{"formula": "atomic H adsorbed on dried amorphous SiO2, with strained, exposed Si and 1.4 free OH per nm²", "case": "0.69 adsorbates per nm²", "xc": "RPBE-D3//r²SCAN+rVV10", "remark": "the same calculation in r2SCAN+rVV10 missed its lab check; one small patch, and a learned potential made the glass; the surface is metastable, as it has a lower form; a bond of the surface opens", "binding energy to the surface (negative if bound) [eV]": -1.62, "energy of adsorption from half an isolated H2 molecule [eV]": 0.67}
{"formula": "amorphous InGaZnO4 (cooled at 270 K/ps)", "case": "O atom (neighbours Ga at 1.84 Å (which has 4 O), In at 2.07 Å (5 O), In at 2.17 Å (5 O)), defect-free, quenched sample 1, 1 eV broadening, energy scale calibrated to ZnO's measured peak", "xc": "r²SCAN with half a core hole", "remark": "such values missed their lab check; a learned potential made the glass", "X-ray absorption peak energy E_p (O K edge, 5th of 5 peaks) [eV]": 543.9}
{"formula": "the reactant complex of the gas-phase protolysis MoH2Cp2 + HCOOH → MoH2(HCOO)Cp + CpH", "case": "singlet", "xc": "PBE0-D3(BJ)//ωB97X-D3(BJ)", "remark": "not checked against measurements", "relative enthalpy at 298 K (vs. separated reactants) [kJ mol⁻¹]": -40.8}
{"formula": "intermediate of the gas-phase ligand exchange Rh(C2H4)2Cp + Al(CH3)3 → Rh(C2H4)2(CH3) + Al(CH3)2Cp", "case": "S = 0, new bonds formed and old bonds not yet broken", "xc": "ωB97X-D3(BJ)", "entropy difference ΔS vs. free reactants (298 K, 1 bar) [J/(mol K)]": -207.3, "Rh–Al distance for the extra bond between the two reactants [angstrom]": 2.64, "MBO of the extra Rh–Al bond between the two reactants": 0.24, "Hirshfeld group charge Q of the atoms originating from the first reactant [e]": 0.18}
{"formula": "Mo5Si3", "sg": "I4/mcm, no. 140", "case": "Mo interstitial (Mo_i), non-split, open-site interstitial, lowest E_f of those found", "xc": "r²SCAN + dilute-defect thermodynamics with r²SCAN vibrations", "remark": "not checked against measurements", "base-10 logarithm of the equilibrium number of defects per lattice site at 400 °C in the stoichiometric compound": -42.4, "log10 of the equilibrium defect concentration per lattice site at 400 °C with 0.2 at.% excess Mo": -40.1, "log10 of the equilibrium defect concentration per lattice site at 400 °C with 0.2 at.% excess Si": -45.1}
{"formula": "adsorbed AlH3 on Rh(111)", "xc": "rev-vdW-DF2", "remark": "this method missed its lab check on binding energies", "harmonic-oscillator adsorption free energy at 10 Pa, 200 °C [eV]": -2.56, "harmonic-oscillator adsorption free energy at 10 Pa, 300 °C [eV]": -2.33, "harmonic-oscillator adsorption free energy at 10 Pa, 400 °C [eV]": -2.10}
{"formula": "clean copper (111) surface", "case": "reaction RuCp2 → C10H9Ru* + H* (by C-H scission; RuCp2 = bis(cyclopentadienyl)ruthenium), lateral cell area: 0.88 nm²", "xc": "optB88-vdW//r²SCAN+rVV10", "remark": "not checked against measurements", "reaction energy to the adsorbed products relative to the separated reactants (annealed surface) [eV]": -0.27}
{"formula": "LiNbO3-type LiTaO3", "case": "F interstitial (F_i)", "xc": "r²SCAN", "remark": "the guest may have taken a host atom's site", "r_min(F–Li), charge state q = +3 [angstrom]": 2.05, "r_min(F–Li), charge state q = +2 [angstrom]": 2.06, "r_min(F–Li), charge state q = +1 [angstrom]": 2.04}
{"formula": "4H-SiC", "sg": "P63mc, no. 186", "case": "C-B pair (C_Si–B_Si), 4H polytype, charge +1, C1 symmetry, local vibrational mode: the highest of 5 found about its light atoms, mainly a stretch of C-C", "xc": "r²SCAN", "remark": "the structure may be metastable in r2SCAN; the structure changed as it relaxed; further local modes may be missing", "wave number within the harmonic approximation [1/cm]": 1047, "vibrational frequency in the harmonic approximation with the defect's C labelled as ¹³C rather than ¹²C [1/cm]": 1026, "harmonic wavenumber for ¹²C → ¹³C substitution at a site 1.50 Å from the C atom of the defect [1/cm]": 1031}
{"formula": "diamond cubic Si", "sg": "Fd-3m", "case": "Zn on Si's site next to interstitial Ni, net spin 2 μB at charge 0 and 1 μB at charge -1", "xc": "r²SCAN", "remark": "the spin is unsure; such values missed their lab check", "E_rel (q = 0, from the q = -1 geometry) [eV]": 0.08, "S (q = 0, from the q = -1 geometry)": 4.3, "ħω_eff, charge state q = 0, along the 0/-1 configuration coordinate [meV]": 18, "E_rel (q = -1, from the q = 0 geometry) [eV]": 0.08, "S (q = -1, from the q = 0 geometry)": 4.3, "ħω_eff, charge state q = -1, along the 0/-1 configuration coordinate [meV]": 18}
{"formula": "rutile (101) TiO2/SiO2 SL", "case": "period of 1 + 3 cation planes, relaxed to zero stress, P21, referred to the parent rutile axes", "xc": "LDA", "remark": "the same calculation in r2SCAN+rVV10 missed its lab check; functionals disagree on how polar it is; the cell is polar, so this may be a frozen ferroelectric's response; undoped rutile TiO2 comes out much too soft", "soft phonon frequency for polarization along a [1/cm]": 110, "frequency of the soft mode polarized along b [1/cm]": 100, "polar soft-mode frequency ω_SM along c [1/cm]": 110, "ratio of the soft-mode dielectric strength to the ionic permittivity along a": 0.61, "soft-mode fraction of the ionic dielectric tensor component ε_ion,bb": 0.69, "fractional soft-mode contribution to ε_ion along c": 0.17}
{"formula": "amorphous Al2O3 with 7.2 OH/nm²", "case": "reaction O-H* + MoOCl4 → O-MoOCl3* + HCl at a full inhibitor layer of ethanol (bound by EtOH + OH* → C2H5O* + H2O; 5.4 per nm²), lateral cell area: 1.11 nm²", "xc": "optB88-vdW//r²SCAN+rVV10", "remark": "not checked against measurements; an unconfirmed saddle; one patch of a glass that a learned potential made; the slab has a lower form", "E_TS relative to the separated reactants [eV]": -0.10, "activation barrier relative to the adsorbed state [eV]": 0.62, "E_TS(inhibited) − E_TS(uninhibited), each at its best site [eV]": 1.10}
{"formula": "the reaction Ru(EtCp)(dmpd)* → Ru(CH3C(CH)CHC(CH2)CH3)(EtCp)* + H* on Ru(0001) precovered with 5.0 O per nm²", "case": "1.59 nm² cell, dmpd: 2,4-dimethylpentadienyl", "xc": "harmonic transition-state theory on rev-vdW-DF2", "remark": "this method missed its lab check on clean surfaces' barriers; any barrier to entering the layer is left out; may be too fast, as any rise to the separated fragments isn't counted", "log10 γ (reaction probability per gas-phase collision with the surface, no blocking by the layer, 300 °C)": 0.0}
{"formula": "β-Si3N4", "sg": "P63/m, no. 176", "case": "vacancy-Ti pair (V_N–Ti_Si), charge -2, spin 1/2, on the N site with 3 Si at a mean 1.74 Å, about Cs symmetry, nucleus: Si with 4 N at 1.68 to 1.75 Å, 3.29 Å from the atom with the most spin", "xc": "HSE06", "remark": "the isotropic part lacks core polarization", "²⁹Si HFC A_xx (principal value of smallest magnitude) [MHz]": -24.4, "²⁹Si A-tensor principal component of second-largest magnitude [MHz]": -24.7, "largest-magnitude principal component of A(²⁹Si) [MHz]": -29.3}
{"formula": "a polycrystalline fcc Ag interconnect line with a 1 nm nonconducting liner", "case": "trench twice as deep as wide, 295 K, diffuse walls, grain length a third of the conductor's width", "xc": "PBEsol + a Boltzmann-Landauer line model", "remark": "not checked against measurements; some of the line model's inputs missed their lab checks; the grain boundaries' resistance may not be converged; the grain boundaries' resistance may depend on the cell", "per-length wire resistance in a 12 nm wide trench [Ω/μm]": 570}
{"formula": "amorphous In-Ga-Zn-O (In:Ga:Zn = 1:1:2)", "case": "Zn atom (neighbours O at 1.91, 1.93, 2.02 and 2.32 Å; nearest metal Zn at 3.11 Å; 4.58 Å from the defect) at an O vacancy (charge +1; the missing O was bonded to 2 Ga and 1 Zn; nearest metals Ga at 1.6 Å, Ga at 2.0 Å, Zn at 2.3 Å, Zn at 3.5 Å and Ga at 3.6 Å)", "xc": "HSE06 on r²SCAN geometries", "remark": "a learned potential made the glass; this form is never the stable one in HSE06", "spin-up minus spin-down s-electron count in the atomic PAW sphere [electrons]": 0.002, "α minus β p-electron population in the atom's PAW sphere [electrons]": 0.003, "spin-up minus spin-down d occupation in the atom's PAW sphere [electrons]": 0.001}
{"formula": "m-hafnium oxide", "case": "Tc replacing Hf, net spin moment: 1 μB for charge +2, 2 μB for charge +1", "xc": "HISS", "remark": "the host also self-traps holes; such values missed their lab check", "classical (Franck-Condon) emission energy for radiative hole capture at charge +1 [eV]": 0.13, "vertical photoionization energy for hole emission from charge state +2 [eV]": 2.25}
{"formula": "Al", "sg": "Fm-3m, no. 225", "case": "silicon replacing aluminum at the pure edge (1/2)⟨110⟩ dislocation, Burgers vector b = 1/2⟨110⟩, ξ = ⟨112⟩, glide on (111), linear defect density of 1 per 9.8 Å", "xc": "RPBE on PBEsol geometries", "remark": "the same calculation in r2SCAN missed its lab check", "defect–dislocation interaction energy, with attraction counted as positive [eV]": 0.15}
{"formula": "single gas-phase pair of neutral Se and Pt atoms", "case": "best candidate found for the electronic ground state", "xc": "scalar-relativistic r²SCAN", "highest occupied one-electron energy level at an internuclear separation of 0.35 Å [eV]": -4.07, "highest occupied one-electron energy level at an internuclear separation of 0.4 Å [eV]": -4.94, "highest occupied one-electron energy level at an internuclear separation of 0.45 Å [eV]": -5.75, "highest occupied one-electron energy level at an internuclear separation of 0.5 Å [eV]": -5.62, "highest occupied one-electron energy level at an internuclear separation of 0.6 Å [eV]": -5.56, "highest occupied one-electron energy level at an internuclear separation of 0.7 Å [eV]": -5.73}
{"formula": "the gas-phase reaction TiCl3(acac) → TiCl3 + acac", "case": "acac: acetylacetonato", "xc": "a collision-limit estimate on ωB97M-V//PBE0-D3(BJ)", "remark": "not checked against measurements; unsure, as CCSD(T) disagrees", "log₁₀ of the upper-bound high-pressure-limit rate coefficient in s⁻¹ at 200 °C": -17.5, "log₁₀ of the upper-bound high-pressure-limit rate coefficient in s⁻¹ at 300 °C": -10.9, "log₁₀ of the upper-bound high-pressure-limit rate coefficient in s⁻¹ at 400 °C": -6.2}
{"formula": "gas-phase reaction PtO2 → Pt + O2", "xc": "ωB97M-V//PBE0-D3(BJ)", "remark": "not checked against measurements; unsure, as CCSD(T) disagrees; spin-orbit coupling is treated only roughly; a ground state's spin is unsure", "ΔH_rxn at 298 K [kJ mol⁻¹]": 229.8}
{"formula": "amorphous oxide of Ga and Zn in the atomic ratio 2:1", "case": "O atom (bonded to 3 Ga; 3.10 Å from the defect) at an O vacancy holding one H (charge -1; as H on metal; the missing O was bonded to 3 Ga; nearest metals Ga at 1.4 Å, Ga at 1.6 Å, Ga at 2.2 Å, Ga at 3.4 Å and Zn at 3.4 Å)", "xc": "HSE06 on r²SCAN geometries", "remark": "such values missed their lab check; a learned potential made the glass; metals trap two of the electrons, and in HSE06 such forms are almost never as stable as charge +1", "¹⁷O C_Q [MHz]": 6.22}
{"formula": "monoclinic As2Se3", "case": "P interstitial (P_i)", "xc": "DD-RSH-CAM", "remark": "a lower state may be missing; a further charge may be stable; this method missed its lab check", "highest stable charge q [e]": 3, "lowest stable charge state [e]": -3}
{"formula": "rhombohedral Sb2Te3", "sg": "R-3m, no. 166", "case": "Ru-on-Sb substitution (Ru_Sb)", "xc": "DD-RSH-CAM", "remark": "this method missed its lab check", "highest stable charge q [e]": 0.00, "lowest stable charge state [e]": -1}